Computed values

We ran PBE+D3(BJ) on monoclinic BiAsN₂F₂ (C2/c, #15) (+1.5% shear strain between [001] and [010]) and found that its energy relative to the unstrained cell is 0.166 meV/atom and its shear stress is 0.210 GPa.